Computed values

Cleavage through a sheet of interstitial C in the (111) plane of Rh (Fm-3m) (4.0 C per nm² or 1 per 4 primitive cells of the plane, neutral cell, cut between atomic planes 2.19 Å apart) was studied in r2SCAN (remark: r2SCAN probably overstates the clean faces' magnetism), where its rigid decohesion energy at an opening of 2.2 Å equals 4.090 J m⁻² and its decohesion energy for complete rigid separation equals 4.345 J m⁻².

Decohesion between adjacent (100) planes in nickel silicide Ni₃Si (Pm-3m) (L1₂ structure, cleaved between planes 1.73 Å apart, mixed Ni–Si termination on one face and pure Ni on the other) was studied in r2SCAN (remark: r2SCAN probably overstates the clean faces' magnetism), where its rigid decohesion energy at an opening of 1.05 Å equals 3.241 J m⁻², its rigid decohesion energy at an opening of 1.4 Å equals 4.093 J m⁻², its rigid decohesion energy at an opening of 1.9 Å equals 4.817 J m⁻², its rigid decohesion energy at an opening of 2.6 Å equals 5.282 J m⁻², its rigid decohesion energy at an opening of 3.6 Å equals 5.470 J m⁻² and its decohesion energy for complete rigid separation equals 5.537 J m⁻².